DFT results

Crystal & Symmetry & System & Method & Remark & m$_{e}$* [m_e] \\
\hline
C$_{7}$H$_{6}$N$_{4}$O & P$\bar{1}$ & - & LDA & doubtful & 5.56 \\
BiMgNaI$_{6}$ & P312 & - & AM05 & doubtful & 0.85 \\
ZnBa$_{3}$P$_{2}$O & P4/mmm & - & optB88-vdW & doubtful & 0.45 \\
AlKSe$_{2}$O$_{8}$ & P$\bar{3}$m1 & at p = 8 GPa & PBEsol & - & 0.50 \\
triclinic Mo$_{2}$Ag$_{2}$O$_{7}$ & - & biaxially strained by +2% in the (100) plane & PBEsol & - & 1.27 \\
CAsF5N2OSe2 & P21/c & - & N12 & - & 5.64 \\
Cd4Zn2Se5Te & P3m1 & - & r2SCAN & - & 0.09 \\
Si$_{2}$C$_{3}$ & C2/m & - & PBEsol & - & 0.58 \\